Simulation summary

Task: estimate the RPBE//rev-vdW-DF2 result for decomposition of adsorbed Al(CH2CHCH2)Cl2 to adsorbed AlCl2 and adsorbed CH2CHCH2 on Al/Co-terminated CoAl(110) (remark: this method puts whole depositions too far uphill).
Answer: energy of reaction with all species adsorbed separately -0.17 eV

Q: What does ωB97M-V//r²SCAN+rVV10 give for the reaction O-H* + Ti(NMe2)4 → O-Ti(NMe2)3* + HNMe2 (Ti(NMe2)4 = tetrakis(dimethylamido)titanium) at a full inhibitor layer of acetic acid (bound by AcOH + OH* → C2H3O2* + H2O; 3.4 per nm²), less one molecule per cell, on amorphous SiO2 with 4.1 OH per nm² (1.45 nm² cell) (remark: not checked against measurements; one patch of a glass that a learned potential made; the slab has a lower form)?
A: The ΔE_r for forming the adsorbed products from the non-interacting reactants is -1.78 eV.

Q: What does r²SCAN+rVV10//rev-vdW-DF2 give for decomposition of adsorbed CH2CH to adsorbed CH2 and adsorbed CH on N/Ti-terminated TiN(100) (remark: not checked against measurements)?
A: The energy of reaction with all species adsorbed separately is 1.71 eV.

Q: What does rev-vdW-DF2//r²SCAN+rVV10 give for the reaction CH3* + H* → CH4(g) (recombinative desorption) at two neighbouring rebonded atoms at a step's foot (Si-CH3 and Si-H) on otherwise chlorine-terminated Si(001) 2x1 surface with rebonded SB-type steps (4.73 nm² cell) (remark: not checked against measurements; a state with two lone dangling bonds may have a lower, spin-polarized form)?
A: The reaction energy to the separated products is 2.17 eV, the reaction energy ΔE before by-product desorption, products adsorbed is 2.03 eV and the ΔE_des of the gaseous product is 0.14 eV.